{"compound": "orthorhombic BaHgGeTe4(111) surface", "space_group": "Ama2", "method": "r2SCAN", "surface energy γ [J/m^2]": 0.31}
{"compound": "tetragonal Ho4Sb3(114) surface", "space_group": "I4/mmm", "method": "PBEsol", "surface energy γ [J/m^2]": 0.92}
{"compound": "rhombohedral NF3(11-23) surface", "space_group": "R3m", "method": "r2SCAN+rVV10", "surface energy γ [J/m^2]": 0.07}
{"compound": "Sc3B4S", "space_group": "P-6m2", "system": "(0001) surface", "method": "r2SCAN", "surface energy γ [J/m^2]": 1.64}